compound  symmetry  system  expt.  method  remark  result
full-Heusler SnCo2V  -  -  -  PW91  doubtful  DOS within ~0.4 eV of EF 0.857 states/eV per atom; electron spin polarization in an energy window around EF 57.10 %
(11-20)-oriented ordered GaP0.4As0.6 surface  R3m, No. 160  d_slab = 8.0 Å  -  GGA-PBE  -  E_vac − E_VBM 5.11 eV
GeBi2Te4  R3m  -  GeBi2Te4 (R-3m): band gap = 0.23 eV  r²SCAN+rVV10  -  calculated minimum direct band gap 0.481 eV
C15 Mo2Zr  Fd-3m, No. 227  neutral Mo-site vacancy (V_Mo), in the molybdenum-rich limit, using a cell of 24 atoms  -  vdW-DF-cx  doubtful: it includes the strain energy of another functional's geometry  formation energy 3.69 eV
Co2AsSb  Cm  (010) surface, 16.4 Å film  -  SevenNet-0 (machine-learned potential)  -  γ_surf 0.90 J m-2
(0001)-oriented trigonal Te surface  P3_121, No. 152  d_slab = 11.9 Å  Te (P3121): ionisation energy = 4.9 eV (sum of gap and electron affinity)  HSE  -  E_vac − E_VBM 5.38 eV
(11-20)-oriented ordered Ga0.25Al0.75P0.25As0.75 surface  R3m, No. 160  d_slab = 6.0 Å  -  PET-OMAD-S (machine-learned potential)  -  γ_surf 0.83 J m-2
ordered InAlSe1.5Te1.5  -  neutral Te on the Se site (Te_Se) (next to 1 Al and 2 In) in a sheet, supercell of 20 atoms  -  AM05  doubtful  electron affinity χ 4.70 eV
(10-10)-oriented InN surface  -  d_slab = 9.2 Å  -  PET-OMAD-S (machine-learned potential)  -  γ_surf 1.32 J m-2
(001)-oriented Pd3B surface  Pnma, No. 62  d_slab = 12.1 Å  -  GGA-PBEsol  -  mean nearest-neighbor separation 2.106 Å; film thickness t from the outermost nuclear positions 10.37 Å; shortest interatomic distance 2.018 Å
(110)-oriented ordered Hf0.5Zr0.5C surface  P4/mmm, No. 123  d_slab = 9.3 Å  -  PW91  doubtful: it includes the strain energy of another functional's geometry  γ_surf 1.65 J m-2
NaLi2N3O6  Imm2  -  -  GGA-PBE  -  orientationally averaged electronic relative permittivity εr,∞ 2.467; static refractive index n(0) averaged over directions 1.571
ordered In0.5Ga0.5Se  P6_3mc, No. 186  -1.5% biaxial strain in the (0001) plane  -  r²SCAN+D3(BJ)  -  calculated largest eigenvalue gap in the neighborhood of the Fermi level 1.208 eV; calculated energy separation between the highest filled and lowest empty states 1.208 eV
(101)-oriented NiNbSi surface  P4_2/mmc, No. 131  d_slab = 13.2 Å  -  GGA-PBE  -  mean nearest-neighbor separation 2.369 Å; film thickness t from the outermost nuclear positions 11.51 Å; shortest interatomic distance 2.216 Å
(11-20)-oriented ZrSrO2 surface  R3m, No. 160  d_slab = 7.3 Å  -  r²SCAN  -  electron affinity χ 2.47 eV
(001)-oriented monoclinic WZnO4 surface  -  d_slab = 9.9 Å  -  GGA-PBEsol  -  electron affinity χ 4.94 eV
ordered Ge0.5SiSn0.5C  P3m1, No. 156  -  -  MACE-MPA-0 (machine-learned potential)  -  bulk modulus B 109 GPa
(001)-oriented LuNaO2 surface  I4_1/amd, No. 141  d_slab = 10.1 Å  -  vdW-DF-C09  -  E_vac − E_VBM 4.22 eV
PbBr2  Cmce, No. 64  2D slab, number of layers: 2  -  rev-vdW-DF2  -  electron affinity χ 4.49 eV
(110)-oriented fluorite CdF2 surface  Fm-3m, No. 225  d_slab = 9.7 Å  CdF2 (fluorite, Fm-3m): electron affinity = 4 eV (single crystal, photoemission yield)  GGA-PBEsol  -  electron affinity χ 4.77 eV
GaAlP2  P3m1  (11-20) surface, 9.7 Å film  -  GGA-PBE  -  electron affinity χ 3.98 eV
marcasite-type OsP2  Pnnm  (010) surface, 8.8 Å film  bulk OsP2 (C18, Pnnm): band gap = 1.2 eV  LAK  -  calculated band-gap energy 0.42 eV
(111)-oriented fluorite-type TiH2 surface  -  d_slab = 17.9 Å  -  GGA-PBE  -  γ_surf 1.28 J m-2
(100)-oriented CuCsCl2Br surface  Cmcm, No. 63  d_slab = 14.5 Å  -  r²SCAN+D3(BJ)-ATM  -  total magnetic moment per atom 0.20 μB/atom
ordered Ga0.6Al0.4As0.2Sb0.8  Imm2, No. 44  -  -  r²SCAN  -  lattice constant a 4.287 Å; lattice parameter b 4.292 Å; lattice constant c 30.18 Å; crystallographic density Dx 4.934 g cm⁻³; mean nearest-neighbor separation 2.609 Å; average distance between Ga and its 4 nearest neighbours 2.625 Å
GeSi3C3Sn  P3m1, No. 156  -  -  GGA-PBEsol  -  formation enthalpy 0.38 eV per atom
post-perovskite PtCaO3  -  neutral Ca on the Pt site (Ca_Pt), supercell of 30 atoms  -  r²SCAN  -  net spin magnetisation per cell 2 Bohr magnetons; maximum atom-resolved spin moment 0.287 Bohr magnetons
(10-10)-oriented YLaO3 surface  R32, No. 155  d_slab = 5.2 Å  -  WC  doubtful: it includes the strain energy of another functional's geometry  γ_surf 1.21 J m-2
NbSe2  R-3m, No. 166  2D slab, 1 ML  -  LDA  -  formation enthalpy -0.78 eV per atom
(001)-oriented CrTi2N3 surface  Immm, No. 71  d_slab = 13.2 Å  -  r²SCAN  -  total magnetic moment per atom 0.39 μB/atom
MoO3  -  Ta substituting for Mo (Ta_Mo) in a sheet, doped with 25% tantalum  -  HSE06@PBE  doubtful  E_vac − E_VBM 9.50 eV
(110)-oriented CoPtGeSi surface  P4mm, No. 99  d_slab = 7.0 Å  -  vdW-DF-C09  doubtful: it includes the strain energy of another functional's geometry  γ_surf 1.25 J m-2